Simulation summary

With DFT-r2SCAN, we obtain for YMgZnIn in F-43m an interband ε2 at 0.5 eV of 96, an interband ε2 at 0.75 eV of 82, an interband ε2 at 1 eV of 51, an interband ε2 at 1.25 eV of 19, an interband ε2 at 1.5 eV of 12 and an interband ε2 at 2 eV of 27.

With DFT-r2SCAN, we obtain for orthorhombic YPdIn intermetallic in Pnma an interband ε2 at 3 eV of 8.8 and an interband ε2 at 5 eV of 6.1.

With DFT-r2SCAN, we obtain for tetragonal NbIr4Al5 intermetallic in P4/mmm an interband ε2 at 0.5 eV of 49, an interband ε2 at 0.75 eV of 31, an interband ε2 at 1 eV of 26, an interband ε2 at 1.25 eV of 29, an interband ε2 at 1.5 eV of 26 and an interband ε2 at 2 eV of 17.

With DFT-r2SCAN, we obtain for orthorhombic lithium samarium germanide LiSmGe2 in Pnma an interband ε2 at 0.5 eV of 17, an interband ε2 at 0.75 eV of 19, an interband ε2 at 1 eV of 21, an interband ε2 at 1.25 eV of 15, an interband ε2 at 1.5 eV of 16 and an interband ε2 at 2 eV of 16.

With DFT-r2SCAN, we obtain for BaZn3 in P63/mmc an interband ε2 at 3 eV of 11 and an interband ε2 at 5 eV of 5.4.

Calculations on tetragonal Ti4NbIn3 intermetallic in I4/mmm with DFT-r2SCAN yield an interband ε2 at 3 eV of 15 and an interband ε2 at 5 eV of 11.

With DFT-r2SCAN, we obtain for tetragonal NiPdSn4 intermetallic in P4/mmm an interband ε2 at 0.5 eV of 30, an interband ε2 at 0.75 eV of 18, an interband ε2 at 1 eV of 16, an interband ε2 at 1.25 eV of 19, an interband ε2 at 1.5 eV of 26 and an interband ε2 at 2 eV of 31.

Calculations on orthorhombic Y3Al intermetallic in Immm with DFT-r2SCAN yield an interband ε2 at 3 eV of 12 and an interband ε2 at 5 eV of 5.7.

Calculations on tetragonal cobalt palladium arsenide CoPd5As in P4/mmm with DFT-r2SCAN yield an interband ε2 at 3 eV of 13 and an interband ε2 at 5 eV of 4.8.

Calculations on orthorhombic Au8In2Al intermetallic in Immm with DFT-r2SCAN yield an interband ε2 at 0.5 eV of 65, an interband ε2 at 0.75 eV of 40, an interband ε2 at 1 eV of 37, an interband ε2 at 1.25 eV of 22, an interband ε2 at 1.5 eV of 24 and an interband ε2 at 2 eV of 17.

With DFT-r2SCAN, we obtain for monoclinic titanium tantalum nitride Ti5TaN6 in C2/m an interband ε2 at 3 eV of 2.2 and an interband ε2 at 5 eV of 4.9.

With DFT-r2SCAN, we obtain for cubic YScMgAg intermetallic in F-43m an interband ε2 at 3 eV of 9.3 and an interband ε2 at 5 eV of 6.9.

With DFT-r2SCAN, we obtain for ZnIn9Bi2 in P4/mmm an interband ε2 at 3 eV of 7.2 and an interband ε2 at 5 eV of 2.0.

Calculations on cubic BaOsGa3 intermetallic in Pm-3m with DFT-r2SCAN yield an interband ε2 at 3 eV of 15 and an interband ε2 at 5 eV of 8.4.

With DFT-r2SCAN, we obtain for PdAu6Zn2 in C2/m an interband ε2 at 0.5 eV of 71, an interband ε2 at 0.75 eV of 35, an interband ε2 at 1 eV of 23, an interband ε2 at 1.25 eV of 20, an interband ε2 at 1.5 eV of 14 and an interband ε2 at 2 eV of 13.

Calculations on trigonal cesium cadmium fluoride CsCd2F6 in P-31m with DFT-r2SCAN yield an interband ε2 at 0.5 eV of 3.7, an interband ε2 at 0.75 eV of 0.08, an interband ε2 at 1 eV of 1.3, an interband ε2 at 1.25 eV of 4.5, an interband ε2 at 1.5 eV of 2.5 and an interband ε2 at 2 eV of 1.8.